Formula & System & Method & Remark & Result \\
\hline
α-cristobalite SiO2(101) with 4.9 single silanols per nm² & etch step (*NH)SiF2(CH3) + HF(g) + NH3(g) → *NH2 + NH3(g) + SiF3(CH3)(g) (HF breaking the last Si-N back bond, with NH3 as the proton's relay), 1.63 nm² cell & rev-vdW-DF2//r²SCAN+rVV10 & not checked against measurements; a proton is already shared or passed in the adsorbed state & ΔE$_{ads}$ of the co-adsorbed reactant pair (negative if favorable) -1.69 eV \\
Si$_{3}$N$_{4}$(0001) (β phase) covered by NH$_{2}$ at 6.0 per nm² and NH at 6.0 per nm² & etch step (*N)2Si(OH)2 + H2O(g) + NH3(g) → (*N)Si(OH)3 + *NH + NH3(g) (H2O breaking the Si-N back bond, with NH3 as the proton's relay; once the site has reacted with 1 H2O; the site also has a dative bond to *NH2), in-plane supercell area: 1.50 nm2 & HSE06-D3(BJ)//r²SCAN+rVV10 & not checked against measurements & pre-reaction coadsorption energy of both molecules, negative when bound -0.97 eV \\